DFT results

DFT-r2SCAN predicts that N on O's site next to Si on Ga's site in β-Ga2O3 (C2/m) (charge 0, at a 4-fold site of O and a 4-fold site of Ga, Cs symmetry, atom: the defect's N, with 1 Si and 3 Ga as neighbours) has an on-site IFC along the stiffest principal axis (rest of the lattice fixed) of 35.8 eV/Å², an on-site force constant along the intermediate principal axis (all other atoms fixed) of 16.9 eV/Å² and a smallest eigenvalue of the on-site force-constant matrix with all other atoms held fixed of 14.0 eV/Å².
DFT-r2SCAN predicts that a Cl_S-C_S pair in molybdenite (MoS2) (P6_3/mmc) (2H polytype, at the measured lattice, charge +1, C3v symmetry, atom: the defect's C, with 3 Mo as neighbours) has an on-site IFC along the stiffest principal axis (rest of the lattice fixed) of 16.4 eV/Å², an on-site force constant along the intermediate principal axis (all other atoms fixed) of 16.1 eV/Å² and a smallest eigenvalue of the on-site force-constant matrix with all other atoms held fixed of 15.4 eV/Å².
DFT-r2SCAN gives a S_As-Ga_As pair in ZB GaAs (charge 0, Cs symmetry, atom: the defect's S, with 4 Ga as neighbours) (remark: a nearby empty level may soften the modes too much) an on-site IFC along the stiffest principal axis (rest of the lattice fixed) of 7.58 eV/Å², an on-site force constant along the intermediate principal axis (all other atoms fixed) of 6.63 eV/Å² and a smallest eigenvalue of the on-site force-constant matrix with all other atoms held fixed of 5.77 eV/Å².